First-principles data

According to WC, ScHfSb (scandium hafnium antimonide) [P4/nmm, #129] has a volume per atom of 22 Å3/atom.
According to DD-RSH-CAM, CaSn2Te3 (calcium tin telluride) [Immm, #71] has a calculated band gap of 0.8 eV.